Calculated properties

Calculations on a surface Si atom (bonded to 3 Co and 3 Si, and to Cl of the adsorbate; 0.1 Å below the adsorbate-free surface's top heavy atom) beside reacted Cl2 (split into 2 × Cl (on Co and Si)) on clean CoSi2(111) with the surface stacking sequence Si/Co/Si (coverage 0.91 per nm²) with r²SCAN+rVV10 (remark: other products may be lower) yield a min. Si-Co bond distance of 2.20 angstrom, a longest Si–Co bond length of 2.29 angstrom, a length of the shortest silicon–silicon bond of 2.53 angstrom, a longest Si–Si bond length of 2.57 angstrom and a surface–adsorbate Si–Cl bond length of 2.15 angstrom.